{"compound": "Re4S4Te3Se", "space_group": "R3m", "method": "DFT (PBEsol)", "V/N [Å3/atom]": 20.4}
{"compound": "Rb4Li2BiSb", "space_group": "Amm2", "method": "DFT (PBEsol)", "remark": "doubtful", "low-frequency dielectric constant": 12.2}
{"compound": "ordered Cd0.25Zn0.75Se", "space_group": "R3m", "system": "-2.4% biaxial strain parallel to (11-20)", "method": "Stillinger-Weber (force field)", "E(ε) − E(0) [meV atom⁻¹]": 9.955, "average in-plane stress (tensile positive) [GPa]": -2.878}
{"compound": "AgAl6", "space_group": "C2/m", "system": "cell parameters taken from CuAl6", "method": "DFT (PBEsol)", "bulk resistivity at room temperature [micro-ohm cm]": 5.3}